DFT results

1. zinc-blende GeSi [F4̄3m], Ce substituting for Ge: HSE06 shortest Ce–Si bond length, q = +1 2.75 Å, Ce off-site displacement, q = +1 1.23 Å, shortest Ce–Si bond length, q = -1 2.77 Å, Ce off-site displacement, q = -1 1.15 Å